Simulation summary

| formula | symmetry | system | theory | remark | result |
|---|---|---|---|---|---|
| cubic intermetallic V2CrFe | #225 | +4.5% shear strain between [110] and [001] | WC | - | density of states N(E) averaged over approximately EF ± 0.2 eV 0.477 states/eV per atom; average band velocity magnitude at EF 2.738 10⁵ m/s |
| C4H4As8 | P21/c | - | r²SCAN+D3(BJ)-ATM | - | cell volume per atom 18.1 Å³/atom |
| tetragonal intermetallic Pt4CoCuAl6 | #139 | -0.5% biaxial strain in the (001) plane | r2SCAN | - | cell volume per atom 13.6 Å³/atom |
| rhombohedral MgHg3STe3 | #160 | - | PET-OMat-S (machine-learned potential) | - | cell volume per atom 33.8 Å³/atom |
| orthorhombic GaAlPAs | #25 | - | M06-HF | - | calculated smallest valence-to-conduction band gap at the same k-point 6.022 eV |
| rhombohedral RbAgF6 (rubidium silver fluoride) | #148 | - | PET-MAD-S 1.6+D3(BJ) (machine-learned potential) | - | C44 4.52 GPa; polycrystalline Poisson's ratio ν (Hill average) 0.329; longitudinal wave speed cL in a polycrystal 2.926 km s⁻¹; polycrystalline transverse sound velocity 1.476 km s⁻¹; Debye temperature (elastic) 199.3 K |
| cubic Ca6In2O (calcium indium oxide) | #225 | +2% biaxial strain in the (110) plane | r2SCAN | - | theoretical density 3.179 g/cm^3; average nearest-neighbor distance ⟨dNN⟩ 2.661 Å; d_min(Ca–first shell) 2.419 Å; longest Ca bond length in the first coordination shell 2.443 Å; lattice strain perpendicular to the (110) planes -1.052 % |
| triclinic NaLi3O4 (sodium lithium oxide) | #1 | P1 order | SevenNet-0+D3(BJ) (machine-learned potential) | doubtful: the cells may differ in a second way, such as a distortion that only some of them made, so their differences needn't come from the stated change | cell volume per atom 9.9 Å³/atom |
| rhombohedral Y3Ru4Sb (yttrium ruthenium antimonide) | #166 | - | RPA@r²SCAN | - | ΔEf -0.36 eV/atom |
| monoclinic CuInI4 (copper indium iodide) | #12 | - | rev-vdW-DF2 | - | cell volume per atom 33.4 Å³/atom |
| orthorhombic Nb3B4 (niobium boride) | #71 | -1% biaxial strain in the (100) plane | LDA | - | density of states N(E) averaged over approximately EF ± 0.2 eV 0.277 states/eV per atom; E(ε) − E(0) 4.185 meV/atom; mean in-plane stress (negative in compression) -6.815 GPa |
| orthorhombic intermetallic Ba5ZnCd5 | #38 | -1% biaxial strain in the (001) plane | r2SCAN | - | longest Zn bond length in the first coordination shell 2.845 Å; lattice strain perpendicular to the (001) planes 1.038 % |